Task: estimate the PET-OMAD-S (machine-learned potential) result for Al<sub>3</sub>BP<sub>4</sub> (space group Pmm2).
Answer: cell volume per atom 18.0 Å^3/atom

Q: What does DFT-PBEsol give for Ga<sub>5</sub>NP<sub>3</sub>As (space group R3m)?
A: The ΔH<sub>f</sub> is -0.26 eV per atom.

Task: estimate the PET-OMAD-S (machine-learned potential) result for LiBC (space group P-6m2).
Answer: cell volume per atom 7.5 Å^3/atom

Q: What does MACE-MPA-0 (machine-learned potential) give for Ti<sub>2</sub>Mn<sub>2</sub>Al<sub>3</sub>Ga (space group I4mm)?
A: The Voigt–Reuss–Hill shear modulus is 69.15 GPa, the Young's modulus (Voigt–Reuss–Hill average) is 175.4 GPa, the frequency of the highest optical mode at Γ in the computed cell is 299.0 1/cm, the ΔH<sub>mix</sub> relative to TiMnAl<sub>2</sub> (P4/mmm) and TiMnGa<sub>2</sub> (P4/mmm) is -2.061 meV/atom, the isotropic Poisson ratio (VRH) is 0.269 and the polycrystalline longitudinal sound velocity is 6.620 km/s.